Computed values

Q: What does r2SCAN+U give for Mg6NiMnO8 in #123 (T = 600 K)?
A: The frequency below which heat is carried (50%) is 90 cm-1 and the frequency below which heat is carried (90%) is 301 cm-1.

Q: What does r2SCAN and HSE06 give for CaYO2(O2) in #8?
A: The largest longitudinal e is 0.20 C/m², the largest longitudinal d is 2.5 pC/N, the largest shear d is 5.5 pC/N, the size of hydrostatic d is 0.5 pC/N, the largest longitudinal g is 33.6 mV m/N and the largest thickness coupling k2 is 0.4 %.

Task: estimate the HSE06 + spin-orbit coupling result for mobile electrons in ordered Sr0.75Ca0.25Te in #65.
Answer: Seebeck coefficient at 900 K (doping 1e+18 per cm³) -622 μV/K, Seebeck coefficient at 900 K (doping 1e+19 per cm³) -424 μV/K, Seebeck coefficient at 900 K (doping 1e+20 per cm³) -232 μV/K and Seebeck coefficient at 900 K (doping 1e+21 per cm³) -81 μV/K

Task: estimate the r²SCAN result for Ba2CaMgAl2F14 in C2/c (at 600 K).
Answer: lattice thermal conductivity 1.1 W/(m K), isotopically pure lattice thermal conductivity 1.1 W/(m K), lattice thermal conductivity in 100 nm grains 1.1 W/(m K), lattice thermal diffusivity 0.36 mm²/s, isochoric heat capacity 3.05 MJ/(m³ K) and heat capacity weighted anharmonic linewidth percent of frequency 7.2

Q: What does r2SCAN + spin-orbit coupling give for mobile electrons in BaPtS2 in #63 (remark: The undoped crystal's own electrons and holes change the coefficient by 10 μV/K or more up to 10¹⁸ per cm³ at 300 K, up to 10²⁰ at 600 K and up to 10²⁰ at 900 K, and the second set's often at heavier doping and lower temperature too. Those values hang on the gap, and on giving electrons and holes the same relaxation time. r2SCAN usually makes a gap too narrow. HSE06 gives these bands a gap of 0.92 eV)?
A: The Seebeck coefficient at 900 K (doping 1e+18 per cm³) is -34 μV/K, the Seebeck coefficient at 900 K (doping 1e+19 per cm³) is -47 μV/K, the Seebeck coefficient at 900 K (doping 1e+20 per cm³) is -146 μV/K and the Seebeck coefficient at 900 K (doping 1e+21 per cm³) is -140 μV/K.

Task: estimate the r2SCAN+rVV10 result for Ba2GaSbS5 in #62.
Answer: mean on site force constant (Ba) 62 N/m, mean on site force constant (Ga) 203 N/m, mean on site force constant (Sb) 148 N/m and mean on site force constant (S) 105 N/m

Q: What does r²SCAN give for Zr6RuTe2 in P-62m?
A: The plasma energy is 3.5 eV, the root mean square Fermi speed is 0.40 ×10⁶ m/s, the coupling weighted logarithmic mean phonon energy is 12 meV, the coupling weighted root mean square phonon energy is 15 meV, the lambda times mean square phonon energy is 130 meV² and the phonon energy below which half of lambda lies is 13 meV.

Task: estimate the r2SCAN+U and HSE06 result for BaSr2CoO5 in #140.
Answer: highest polar longitudinal frequency 746 cm-1